Calculated properties

orthorhombic PdMg2La in Cmcm, orthorhombic, neutral missing palladium atom / DFT-r2SCAN / change of the net moment by a vacancy: 0.00 μB
monoclinic In2Te2Se in Cc, monoclinic, neutral missing selenium atom / r2SCAN+rVV10 / change of the net moment by a vacancy: 0.00 μB
Mg3ZnS4 in P3m1, neutral Zn vacancy / DFT-r2SCAN / change of the net moment by a vacancy: 0.00 μB
AgTe2 in Pa-3, neutral Ag vacancy / r2SCAN+rVV10 / change of the net moment by a vacancy: 0.00 μB
orthorhombic CuPdSr in Pnma, orthorhombic, neutral missing copper atom / DFT-r2SCAN / change of the net moment by a vacancy: 0.00 μB
GaAlSb2 in R3m, neutral Ga vacancy / DFT-PBEsol / change of the net moment by a vacancy: 0.00 μB
tetragonal Cu3BS4 in I-42m, tetragonal, neutral missing copper atom / DFT-r2SCAN / change of the net moment by a vacancy: 0.00 μB
Nd5AgTe4 in Immm, neutral Te vacancy / r2SCAN+rVV10 (remark: 4f moments left out) / change of the net moment by a vacancy: 0.00 μB
orthorhombic TaCu2KSe4 in Ama2, orthorhombic, neutral missing copper atom / DFT-r2SCAN / change of the net moment by a vacancy: 0.00 μB
tetragonal Zn2Pd2Ba in I4/mmm, tetragonal, neutral missing zinc atom / DFT-r2SCAN / change of the net moment by a vacancy: 0.00 μB
CuMg4O5 in I4/mmm, neutral O vacancy / DFT-r2SCAN / change of the net moment by a vacancy: -1.99 μB
hexagonal La3BaSe4 in P6_3/mmc, hexagonal, neutral missing selenium atom / r2SCAN+rVV10 / change of the net moment by a vacancy: 0.00 μB